Computed values

| Crystal | Symmetry | Case | Method | Largest spin moment on one atom [μB] |
|---|---|---|---|---|
| TlMnSbI6 | P312 | (11-20) surface, 11.3 Å film | HISS | 4.704 |